{"compound": "aqueous cleavage of the Ge-Si bond of Ge(OH)-Si at a corner of a ten-atom cage cut from silicon and capped with H, as on a (111) face, with Si elsewhere (a cluster model of SiGe) by water", "system": "3 further explicit waters, in pure water, direct path with no adduct", "method": "ωB97M-V/SMD//B3LYP-D4", "remark": "this method missed its lab check; the change with temperature is unreliable; ωB97M-V's barriers for Ge and SiGe are far above those from measured etch rates", "free energy of activation ΔG_act (80 °C, max. rise from reactants or any prior minimum) [kJ/mol]": 159.6, "log10(k_Eyring/s⁻¹) per bond at 80 °C in pure water": -10.7, "free energy of activation ΔG_act (160 °C, max. rise from reactants or any prior minimum) [kJ/mol]": 173.1, "log10(k_Eyring/s⁻¹) per bond at 160 °C in pure water": -7.9}
{"compound": "gaseous Cu(acac)(py)", "system": "name: (acetylacetonato)(pyridine)copper", "method": "ωB97M-V//ωB97X-D3(BJ)", "energy change on structural relaxation of the cation after vertical ionization [eV]": -0.48}
{"compound": "gaseous NbPhF4⁺", "system": "doublet, cation of: tetrafluoro(phenyl)niobium", "method": "ωB97X-D3(BJ)", "ZPE correction [eV]": 2.669}
{"compound": "a-In–Ga–Zn–O with cation ratio In:Ga:Zn = 2:1:3", "system": "O atom (bonded to 1 In and 2 Zn; 3.26 Å from the defect) at an O vacancy holding one H (charge +1; as H on metal; the missing O was bonded to 1 Ga and 2 Zn; nearest metals Ga at 1.8 Å, Zn at 1.9 Å, Zn at 2.1 Å, Zn at 2.9 Å and Ga at 3.3 Å)", "method": "r2SCAN meta-GGA", "remark": "such values missed their lab check; a learned potential made the glass", "nuclear quadrupole coupling constant C_Q of ¹⁷O [MHz]": 5.68, "EFG asymmetry parameter η": 0.62}
{"compound": "TaN", "space_group": "Fm3̄m", "system": "unsupported (100) film with a thickness of 1.76 nm, made, 8 atomic layers", "method": "RPBE on rescaled r²SCAN geometries", "remark": "this method missed its lab check on elements' work functions", "electron work function [eV]": 2.99}
{"compound": "solid Ga2(C7H10F6NO2)2(Me)4 (C7H10F6NO2 has SMILES COCCNCC([O-])(C(F)(F)F)C(F)(F)F)", "system": "molecular crystal, space group P21/c, 2 formula units per primitive cell, hypothetical packing copied from the In analogue", "method": "rev-vdW-DF2", "remark": "this method missed its lab check on differences between like compounds; melting and decomposition are ignored; this method overstates metal-organics' vapor pressures, on average over tenfold; the molecule's bonds changed as the crystal relaxed, so its structure may be wrong; the molecule's bonding changes as it leaves the crystal; this functional's sublimation energies depend on the pseudopotentials", "log10 of the vapor pressure in Pa at 25 °C": -0.8, "log10 of the vapor pressure in Pa at 75 °C": 1.8, "log10 of the vapor pressure in Pa at 125 °C": 3.8, "temperature at which the vapour pressure of the solid reaches 1 Torr [K]": 355}
{"compound": "GaAs", "space_group": "F4̄3m", "system": "Sb_As at the Ga core of the perfect 60° dislocation, Burgers vector 1/2⟨110⟩, line along ⟨110⟩, glide plane (111), core structure: glide set, with a 5/7 ring and a single period, one defect per 16.0 Å of line", "method": "HSE06 on r²SCAN geometries", "remark": "the same calculation in r2SCAN missed its lab check in Si", "defect–dislocation binding energy at EF = EV + 0.17 eV, positive for attraction [eV]": 0.55, "defect–dislocation binding energy at EF = EV + 1.08 eV, positive for attraction [eV]": 0.55}
{"compound": "sapphire (Al₂O₃)", "system": "(Hf_Al–Hf_Al) defect complex, in its lowest form at each charge", "method": "HSE06 hybrid DFT", "remark": "the supercell may bias an open shell's anisotropy; not checked against measurements", "ΔEf (q = +1, EF = E_VBM) at a hydrostatic volume change ΔV/V0 = -1.5% [meV]": 520, "ΔEf (q = +1, EF = E_VBM) at a hydrostatic volume change ΔV/V0 = +1.5% [meV]": -501, "formation energy at -2% (001) biaxial strain relative to the unstrained crystal, charge state +1, Fermi level at the valence band maximum [meV]": 1373, "formation energy at +2% (001) biaxial strain relative to the unstrained crystal, charge state +1, Fermi level at the valence band maximum [meV]": -1079, "change in defect formation energy at -1% strain under uniaxial stress along [100] for charge state +1, most favorable orientation, Fermi level at the VBM [meV]": 235, "change in defect formation energy at +1% strain under uniaxial stress along [100] for charge state +1, most favorable orientation, Fermi level at the VBM [meV]": -194}
{"compound": "gaseous B(SiH3)2", "system": "name: bis(silyl)boron", "method": "binary-encounter-Bethe (BEB) theory on G0W0 levels//ωB97X-D3(BJ)", "remark": "this method missed its lab check", "peak value of the total electron ionisation cross-section Q_ion [Å²]": 11.9}
{"compound": "bixbyite In₂O₃", "system": "(Al_In–N_O) defect complex, charge +2, spin 1/2, on the In site with 6 O at a mean 2.19 Å, about C1 symmetry, nucleus: In with 5 O at 2.16 to 2.19 Å and 1 N at 2.53 Å, 2.53 Å from the atom with the most spin", "method": "PBEsol on HSE06 geometries", "CQ(¹¹⁵In) [MHz]": 144, "Voronoi atomic spin population ρ [electrons]": -0.003}
{"compound": "(2×1) Si(100) with one hydrogen atom chemisorbed on each atom of the surface dimers", "system": "etch step (*Si)2(*SiH)Si(OCH3) + HCl(g) → (*Si)2SiCl(OCH3) + *SiH2 (HCl breaking the Si-Si dimer bond), 1.18 nm² cell", "method": "r²SCAN+rVV10", "barrier ZPE correction (referenced to the adsorbed initial state) [eV]": -0.09, "ΔZPE (separated reactants → TS) [eV]": -0.04, "zero-point vibrational energy (ZPVE) correction to the pre-reaction adsorption energy [eV]": 0.05, "ΔZPE of reaction, from isolated reactants to product [eV]": 0.07}
{"compound": "cubic diamond (C)", "system": "Au_C defect, charge -1, spin 1, about C3v symmetry, nucleus: C with 3 C at 1.47 to 1.50 Å and 1 Au at 1.91 Å, 1.91 Å from the atom with the most spin, mean of 3 alike", "method": "r²SCAN on HSE06 geometries", "remark": "in a test radical the isotropic part was over 25% off the all-electron value", "¹³C isotropic hyperfine parameter a_iso [MHz]": 32.8, "anisotropic ¹³C HFC A_aniso (A∥ = A_iso + 2A_aniso) [MHz]": 20.1}
{"compound": "fluorinated monoclinic ZrO2(-111), with 18.0 F per nm²", "system": "ligand transfer F* + BBr3 → Br* + BFBr2, which hands Br to a top Zr atom (originally bonded to 5 F and 3 O), 1.33 nm² cell", "method": "HSE06-D3(BJ)//r²SCAN+rVV10", "remark": "not checked against measurements; the starting site has a lower form; the surface is metastable, as it has a lower form", "E_ads of the reactant prior to reaction (more negative = stronger binding) [eV]": -0.63, "ΔEr from isolated reactants to desorbed products [eV]": -0.36, "reaction energy from the separated reactants to the adsorbed products, before desorption [eV]": -0.25}
{"compound": "BN", "space_group": "F-43m", "system": "B on N's site, net spin 2 μB at charge 0 and 1 μB at charge -1", "method": "r2SCAN meta-GGA", "remark": "the spin is unsure; from an extrapolated curve; such barriers missed their lab check, and real ones can be far lower", "classical barrier for electron capture at charge state 0 (configuration-coordinate diagram) [eV]": 1.50, "ΔEb for hole capture, q = -1 (classical, from potential energy curves along the configuration coordinate) [eV]": 0.74}
{"compound": "atomic C on the Al/Ru-terminated RuAl(110) surface", "system": "1.3 C atoms/nm², most stable site", "method": "rev-vdW-DF2", "remark": "this method missed its lab check on pure metals", "C adsorption energy relative to gas-phase CH₄ − 2 H₂ (negative = exothermic) [eV]": 1.20}
{"compound": "a-In–Ga–Zn–O with cation ratio In:Ga:Zn = 3:2:1", "system": "O atom (bonded to 2 In and 1 Ga at 1.86 to 2.12 Å), defect-free, quenched sample 3", "method": "r²SCAN with semicore states", "remark": "such values missed their lab check; a learned potential made the glass", "nuclear quadrupole coupling constant C_Q of ¹⁷O [MHz]": 6.06}